{"formula": "LiPt7", "sg": "Fm-3m", "xc": "DFT (PBEsol)", "E_form [eV atom⁻¹]": -0.2}
{"formula": "NbMoCo6", "sg": "P-6m2, hexagonal", "xc": "MACE-MPA-0 (machine-learned potential)", "E_form [eV atom⁻¹]": -0.1}
{"formula": "HfMoWC2", "sg": "R3m, rhombohedral", "xc": "r2SCAN meta-GGA", "E_form [eV atom⁻¹]": -0.2}
{"formula": "ordered Cs0.75Rb0.25I", "sg": "Pm-3m, cubic", "xc": "DFT-LDA", "E_form [eV atom⁻¹]": -2.0}
{"formula": "Al4PN3", "sg": "R3m, rhombohedral", "xc": "r2SCAN meta-GGA", "E_form [eV atom⁻¹]": -1.2}
{"formula": "IrCuAl2", "sg": "P4/mmm", "xc": "DFT-LDA", "E_form [eV atom⁻¹]": -0.6}
{"formula": "Hf2ZrC2N", "sg": "P-3m1, trigonal", "xc": "SevenNet-l3i5 (machine-learned potential)", "E_form [eV atom⁻¹]": -1.3}
{"formula": "LiGa2", "sg": "Fm-3m", "xc": "DFT (PBE)", "E_form [eV atom⁻¹]": 0.0}
{"formula": "PdAuCu6", "sg": "Fm-3m, cubic", "xc": "r2SCAN meta-GGA", "remark": "doubtful: it includes the strain energy of another functional's geometry", "E_form [eV atom⁻¹]": -0.1}
{"formula": "InAl3Sb2As2", "sg": "P-4m2, tetragonal", "xc": "DFT (PBEsol)", "E_form [eV atom⁻¹]": -0.2}
{"formula": "Hf2TiC3", "sg": "P-3m1, trigonal", "xc": "DFT (PBE)", "E_form [eV atom⁻¹]": -0.9}
{"formula": "IrPtAg2", "sg": "P4/mmm, tetragonal", "xc": "PET-OMat-S (machine-learned potential)", "E_form [eV atom⁻¹]": 0.3}
{"formula": "TaTiAl6", "sg": "Cmmm, orthorhombic", "xc": "DFT (PBEsol)", "E_form [eV atom⁻¹]": -0.4}
{"formula": "BaZn", "sg": "Pm-3m, cubic", "xc": "r2SCAN meta-GGA", "E_form [eV atom⁻¹]": -0.2}
{"formula": "Ru3Rh", "sg": "Pm-3m, cubic", "xc": "MACE-MPA-0 (machine-learned potential)", "E_form [eV atom⁻¹]": 0.1}
{"formula": "rock-salt ZrN", "sg": "Fm-3m", "xc": "DFT (PBEsol)", "E_form [eV atom⁻¹]": -1.9, "measured": "formation enthalpy = -87 kcal/mol, or -1.89 eV/atom (298 K)"}